[DFT-r2SCAN] Sc2CuKS4 (Cmcm): calculated electronic band gap = 0.9 eV
[DFT-HSE06] Ti9Gd15O40 (Pm): calculated electronic band gap = 2.7 eV
[r2SCANh] CaC2-III: calculated electronic band gap = 3.4 eV
[DFT-HSE06] Ca2Sn (Pnma): calculated electronic band gap = 0.2 eV [measured: band gap = 0.9 eV (298 K, from conductivity slope or optical absorption edge, not stated which)]
[DFT-HSE06] CdI2-type SiS2 (P-3m1): calculated electronic band gap = 2.2 eV
[r2SCAN+rVV10] ZnInAsTe (R3m): calculated electronic band gap = 0.7 eV
[DFT-HSE06] ThTl2I6 (C2/c): calculated electronic band gap = 2.9 eV
[DFT-r2SCAN] Tc2MoTi (Fm-3m): calculated electronic band gap = 0.0 eV